NbMoN2 (space group P-3m1), at 10 GPa
functional: LDA
ΔV/V0: -2.557 %

HfSeTe, 2D sheet
functional: PBE
electron affinity χ: 4.86 eV

tetragonal Fe2Co5Ni (space group P4/mmm)
functional: PET-OMat-S (machine-learned potential)
mean atomic volume: 11.1 Å³/atom

HfSnS2Se2 (space group P3m1), -1.5% uniaxial strain along [11-20]
functional: rVV10
energy relative to the unstrained structure: 1.894 meV/atom
longitudinal stress in uniaxial tension (+) or compression (−): -1.635 GPa

monoclinic WNb3Si4 (space group Pm)
functional: PBE
formation energy: -0.41 eV/atom

GaAl2AsSb2 (space group P3m1)
functional: PBEsol
elastic stiffness coefficient c33: 114.0 GPa
elastic stiffness coefficient c44: 28.76 GPa

cubic AlBiO3, under 2.5 GPa pressure
functional: PBEsol+D3
mean atomic volume: 10.5 Å³/atom

monoclinic Mg4Bi2BrCl (space group P2/m)
functional: PET-OMat-S (machine-learned potential)
remark: doubtful: the cells may differ in a second way, such as a distortion that only some of them made, so their differences needn't come from the stated change
formation energy: -0.69 eV/atom